## PtAuAg2(010) slab [C2/m], 7.1 Å thick film
DFT-r2SCAN results
surface energy: 1.28 J/m2

## NaLiZnSe2(110) slab [C2/m], 15.2 Å thick film
PET-MAD-S 1.6 (machine-learned potential) results
surface energy: 0.52 J/m2

## AuNiSb(110) slab [F-43m], 6.4 Å thick film
DFT (LDA) results
remark: doubtful: it includes the strain energy of another functional's geometry
surface energy: 1.15 J/m2

## Ta8Sn(110) slab [I4/mmm], 20.8 Å thick film
MS-B86bl results
remark: doubtful: it includes the strain energy of another functional's geometry
surface energy: 2.93 J/m2

## CaGeO3(001) slab [C2/c], 10.7 Å thick film
revTPSS results
remark: doubtful: it includes the strain energy of another functional's geometry
surface energy: 0.71 J/m2

## Fr2AgAuCl6 [I4/mmm], (100) surface, 7.2 Å film
r2SCAN+rVV10 results
remark: doubtful: it includes the strain energy of another functional's geometry
surface energy: 0.23 J/m2

## Au2In3(0001) slab [P63/mmc], 19.9 Å thick film
vdW-DF results
remark: doubtful: it includes the strain energy of another functional's geometry
surface energy: 0.58 J/m2

## Ag9Cu(101) slab [P4/m], 10.1 Å thick film
PET-OMAD-S (machine-learned potential) results
surface energy: 1.29 J/m2

## Pu3Ga(311) slab [Pm-3m], 6.7 Å thick film
DFT-r2SCAN results
remark: not the ground state
surface energy: 1.26 J/m2

## Rb2CdSnTe4 [I-42m], (100) surface, 8.8 Å film
DFT-PBEsol results
surface energy: 0.19 J/m2

## Sc3Se2S(100) slab [Immm], 5.6 Å thick film
DFT-r2SCAN results
surface energy: 0.96 J/m2

## NaRaIrH6(110) slab [F-43m], 8.4 Å thick film
DFT-PBEsol results
remark: doubtful: the cells may differ in a second way, such as a distortion that only some of them made, so their differences needn't come from the stated change
surface energy: 0.40 J/m2

## CsScCdBr6(11-20) slab [P312], 7.0 Å thick film
DFT-HSE06 results
remark: doubtful: it includes the strain energy of another functional's geometry
surface energy: 0.09 J/m2

## Pd2AgGa [P4/mmm], (110) surface, 6.2 Å film
DFT-PBEsol results
surface energy: 1.28 J/m2

## CsGaBiH(11-20) slab [P3m1], 13.6 Å thick film
DFT-PBEsol results
surface energy: 0.34 J/m2

## V5GaAl2(100) slab [I4/mmm], 7.3 Å thick film
BEEF-vdW results
remark: doubtful: it includes the strain energy of another functional's geometry
surface energy: 2.04 J/m2